Computed values

The nearest metal to an H on metal at an O vacancy holding two H (charge 0) in low-density non-crystalline InGaZnO$_4$ (mass density 5.53 g/cm³) was studied in HSE06 on r²SCAN geometries (remark: such values missed their lab check; a learned potential made the glass; some sites include a lasting rearrangement of the glass), where its maximum absolute ⁷¹Ga quadrupolar coupling constant C_Q among 6 sites where that atom is Ga equals 25.2 MHz and its ⁷¹Ga NMR C_Q magnitude spread (1σ, 6 sites where that atom is Ga) equals 6.4 MHz.